Simulation summary

Compound	Space group	Case	Theory	Remark	Result
IrAl	Pm3̄m, No. 221	He bound to the Al vacancy	RPBE on rescaled r²SCAN geometries	not checked against measurements; the real crystal is probably full of vacancies, unlike this ideal one	log₁₀(N_vac/N_host) for a trapped He fraction of 0.5 at T = 100 °C -54.0; log₁₀(N_vac/N_host) for a trapped He fraction of 0.5 at T = 400 °C -29.7; log₁₀(N_vac/N_host) for a trapped He fraction of 0.5 at T = 800 °C -18.5
amorphous indium gallium zinc oxide with an atomic ratio of In:Ga:Zn = 2:3:1	-	O atom (bonded to 2 In and 2 Ga; 3.54 Å from the defect) at an O vacancy holding one H (charge -1; as H on metal; the missing O was bonded to 1 In, 1 Ga and 2 Zn; nearest metals Zn at 1.8 Å, Zn at 1.9 Å, Ga at 2.1 Å, In at 2.4 Å and In at 3.4 Å)	HSE06 on r²SCAN geometries	such values missed their lab check; a learned potential made the glass; metals trap two of the electrons, and in HSE06 such forms are almost never as stable as charge +1	oxygen-17 quadrupolar coupling C_Q 3.03 MHz
non-crystalline Ga₂O₃	-	O atom (bonded to 3 Ga at 1.84 to 2.00 Å), non-defective cell, melt-quench realization 7	r²SCAN with semicore states	such values missed their lab check; a learned potential made the glass	oxygen-17 quadrupolar coupling C_Q 6.01 MHz
bare WC(0001), ending in W	-	ordered monolayer of the carboxylic acid C19H38O2 (R-COOH → RCOO* + ½ H2, R = octadecyl), 5.47 molecules/nm², 2 per cell	BEEF-vdW on rev-vdW-DF2 geometries	not checked against measurements	Φ_bare 5.09 eV
SiO₂/Si(110) interface	-	Si atom (bonded to 1 O at 1.65 Å and 3 Si at 2.33 to 2.38 Å; bonded to the added O; 0.8 Å into the Si from the interface) at interstitial O (charge 0; 0.7 Å into the Si from the interface) in a stack	r²SCAN ΔSCF on HSE06 geometries	atoms' shifts narrowly missed their lab check; one small model of the interface; the frozen core made Si's shifts 12% too large in test molecules	binding-energy shift of the Si 2p photoemission line from its mean position in the defect-free Si interior 0.57 eV
amorphous InGaZnO₄ bearing 6.9 OH groups per square nanometer	-	surface Zn atom (bonded to 4 O; 2.6 Å below the adsorbate-free surface's top heavy atom) beside the adsorbed product of the step O-H* + O-AlEt2* → (O)2AlEt* + C2H6 (earlier: AlEt3 monomer binds at O-H and loses Et as C2H6), adsorbed at an areal density of 0.86/nm²	HSE06 ΔSCF on r²SCAN+rVV10 geometries	its lab check passed, but had no case like this; one small patch, and a learned potential made the glass; the surface is metastable, as it has a lower form; its calibration, in a metal, may not carry over; the product may have lower forms	Zn 2p3/2 core ionization energy (relative to the vacuum level of the surface with no adsorbate, calibrated using one experimental peak) 1026.08 eV
monoclinic HfO₂	P2₁/c, No. 14	C_O-Nb_Hf, lowest formation energy configuration for each q	DD-r²SCAN	the supercell may bias an open shell's anisotropy; not checked against measurements	lowest principal value of the defect elastic dipole, q = +2, Fermi energy at the valence-band maximum (expansion positive) -3.8 eV; elastic dipole tensor, middle principal component, q = +2, EF at VBM, positive if the defect expands the lattice 2.0 eV; most positive principal value of the elastic dipole tensor for charge state +2, Fermi level pinned at the VBM (positive for an expansive defect) 5.5 eV
wurtzite GaN	-	Mg_Ga-S_N, charge 0, atom: Mg with 3 N at 1.99 Å and 1 S at 2.36 Å, part of the defect	PBEsol ΔSCF on r²SCAN geometries	such values missed their lab check, which had only other elements; the frozen core may make Mg's shifts 10 to 20% too large	Mg 2p binding energy minus that of magnesium substituting for gallium in charge state -1 0.62 eV
a free-standing (100) film of 6 cation layers cut from antipolar orthorhombic (Pbca) Hf0.5Zr0.5O2	-	indexed on a 10.0 × 5.2 × 5.1 Å cell, Hf and Zr in alternate planes, with 2 NH3 taken up on each face per 27 Å² cell	r²SCAN on r²SCAN+rVV10 geometries	not checked against measurements; sensitive to the arrangement of H	size of the vacuum-level shift from one face to the other 0.00 eV
SiH₄* + Cl* → SiH₃* + HCl* on Si-terminated tetragonal MoSi₂(112) at a precoverage of 4.8 Cl/nm²	-	A = 1.24 nm²	RPBE//rev-vdW-DF2	not checked against measurements; the surface itself rearranges; the layer rearranges into a higher form than its reference, and a lower one may exist	energy of reaction with all species adsorbed separately 0.75 eV
amorphous indium gallium zinc oxide with an atomic ratio of In:Ga:Zn = 5:1:6	-	In atom (bonded to 5 O; 2.76 Å from the defect) at an O vacancy holding two H (charge +2; as one H on metal and a hydroxyl; the missing O was bonded to 1 In and 2 Zn; nearest metals Zn at 1.9 Å, Zn at 2.0 Å, In at 2.2 Å, Zn at 2.7 Å and Zn at 3.1 Å)	r2SCAN	not checked against measurements; a learned potential made the glass; without the cell's charged background, about 0.2 eV higher per unit of positive charge; with the core hole its sign may differ	initial-state In 1s binding energy relative to the average for indium in the defect-free film 0.08 eV; In 1s binding energy shift in the initial-state approximation, relative to the same atom without the defect 0.21 eV
a rearranged form of hydroxylated hexagonal La2O3(0001), with OH, after adsorbing 5.0 HCl per nm²	-	1.20 nm² cell	HSE06//r²SCAN+rVV10	a rebuilt layer, which a real surface needn't reach	vacuum-level shift ΔE_vac from the unmodified surface, with the slab-interior potential as reference 0.87 eV
amorphous indium gallium zinc oxide with an atomic ratio of In:Ga:Zn = 2:1:2	-	O atom (bonded to 1 In and 2 Ga; 3.81 Å from the defect) at an O vacancy (charge +2; the missing O was bonded to 2 In and 1 Ga; nearest metals Ga at 2.0 Å, In at 2.4 Å, In at 2.4 Å, Zn at 3.1 Å and Ga at 3.3 Å)	r2SCAN	not checked against measurements; a learned potential made the glass; without the cell's charged background, about 0.2 eV higher per unit of positive charge; with the core hole its sign may differ	initial-state O 1s binding energy relative to the average for oxygen in the defect-free film 0.70 eV; O 1s binding energy shift in the initial-state approximation, relative to the same atom without the defect 0.46 eV
H at an O vacancy site in amorphous In Si oxide with In and Si in the atomic ratio 14:1	-	mean over 5 sites with 4 In around the site, Fermi level at the conduction band minimum, against ½O2 and ½H2	HSE06	a learned potential made the glass; not checked against measurements; some of its traps are shallow in r2SCAN, and may ionise in a larger cell; at some sites another trap is over 1 eV lower	defect formation energy E^f[X^q] for q = -1 5.02 eV
bare wurtzite ZnO(101̄0)	-	ordered monolayer of the sulfonic acid C10H5F17O3S (R-SO3H → RSO3* + H*, R = 1H,1H,2H,2H-perfluorodecyl, H* on a surface anion), 2.39 molecules/nm², 2 per cell	BEEF-vdW on rev-vdW-DF2 geometries	not checked against measurements	grafting energy per molecule from the vapour onto the ungrafted surface (favourable when negative) -3.30 eV
slab of Pca2_1 Hf₀.₅Zr₀.₅O₂(001) in contact on both sides with the Si face of short-circuited CoSi₂(001) electrodes	-	8 cation planes thick, ordered alloy, fluorite-type CoSi2 strained to fit the film, abrupt single-domain model, polarization counted from cubic fluorite, with 1/2 O removed and 1/2 F added for each outermost cation at its top interface, polarized away from the top interface	PBEsol on r²SCAN+rVV10 geometries	not checked against measurements; the electrode is strained by up to 5.1%	n-type Schottky barrier shift at the top interface with respect to the stoichiometric case -0.34 eV